Computed values

Calculations on monoclinic Ra2LaNbO6 [C2/m] with r2SCANh yield a formation enthalpy of -3.25 eV per atom. With r2SCAN, we obtain for orthorhombic Sc4P [Pbcm] a formation enthalpy of -0.64 eV per atom. With PBE, we obtain for tetragonal Ca3Cu2O4Br2 [I4/mmm] a formation enthalpy of -1.86 eV per atom. Calculations on cubic V3MoC4 [Pm-3m] with PBE yield a formation enthalpy of -0.28 eV per atom. Calculations on ScPtIn [P-62m] with r2SCAN yield a formation enthalpy of -1.03 eV per atom. Calculations on monoclinic Ca4Al5B11O28 [P2] with r2SCAN yield a formation enthalpy of -2.97 eV per atom. Calculations on silver orthoborate-I [R32] with PBE yield a formation enthalpy of -0.84 eV per atom. Calculations on Gd2AlGe2H [P4/mbm] with r2SCAN yield a formation enthalpy of -0.61 eV per atom. With r2SCAN, we obtain for cubic FeBe4Zn [F-43m] a formation enthalpy of -0.05 eV per atom. Calculations on rhombohedral silver antimony telluride with r2SCAN yield a formation enthalpy of -0.10 eV per atom. Experiment gives AgSbTe2 (Fm-3m) a formation enthalpy of -44.5 kJ/mol (298 K, EMF). With PBE, we obtain for tetragonal TiTa2WIr4 [P4/mmm] a formation enthalpy of -0.54 eV per atom. Calculations on hexagonal BaTaS3 [P63/mmc] with r2SCAN yield a formation enthalpy of -1.75 eV per atom. Calculations on monoclinic SrZnB2O5 [C2] with r2SCAN yield a formation enthalpy of -2.61 eV per atom. Calculations on α-boron trioxide with HSE06 yield a formation enthalpy of -2.47 eV per atom. In the lab, it shows a formation enthalpy of -1272.8 kJ/mol (α (hexagonal), single crystal). With r2SCANh, we obtain for tetragonal YCuOSe [P4/nmm] a formation enthalpy of -2.24 eV per atom. With r2SCAN+U+rVV10, we obtain for Ti2BrCl3 [Ima2] a formation enthalpy of -1.76 eV per atom. Calculations on nickel(II) orthosilicate spinel with HSE06 yield a formation enthalpy of -2.10 eV per atom. When Ni2SiO4 (Fd-3m) is measured, the formation enthalpy is -328 kcal/mol (spinel, 298 K). Calculations on orthorhombic NiIn2GaO6 [Amm2] with r2SCAN+U yield a formation enthalpy of -1.70 eV per atom. With r2SCAN, we obtain for rhombohedral YFe3 [R-3m] a formation enthalpy of 0.01 eV per atom. With PBE, we obtain for Zr2Pt2InSb [I-42d] a formation enthalpy of -0.95 eV per atom. With r2SCAN, we obtain for Th6Au3Sn [P63mc] a formation enthalpy of -0.37 eV per atom. Calculations on trigonal Si2O3F2 [P321] with PBE yield a formation enthalpy of -2.92 eV per atom. Calculations on monoclinic InSnI2Cl [Cm] with HSEsol yield a formation enthalpy of -0.61 eV per atom. With r2SCAN+rVV10, we obtain for HgZnTe2 [I-42d] a formation enthalpy of -0.34 eV per atom. Calculations on cubic GdRu6SnC2 [Fm-3m] with r2SCAN yield a formation enthalpy of -0.06 eV per atom. Calculations on rhombohedral SrLaCoFeO6 [R-3] with r2SCAN+U yield a formation enthalpy of -2.40 eV per atom. Calculations on trigonal arsenic(III) sulfide [P31m] with vdW-DF-cx yield a formation enthalpy of -0.12 eV per atom. In the lab, As2S3 (amorphous) shows a formation enthalpy of -66.9 kJ/mol (298.15 K). With r2SCAN, we obtain for orthorhombic KVN2 [Cmce] a formation enthalpy of -0.93 eV per atom. With r2SCAN, we obtain for trigonal KTaSiO5 [P-3m1] a formation enthalpy of -2.95 eV per atom. Calculations on monoclinic VTcBr2Cl4 [C2] with r2SCAN+U+rVV10 yield a formation enthalpy of -1.10 eV per atom. With r2SCAN+U, we obtain for monoclinic NaMnCl4 [P21/c] a formation enthalpy of -1.52 eV per atom. Calculations on BaMg2Ag [Cmcm] with PBE yield a formation enthalpy of -0.21 eV per atom.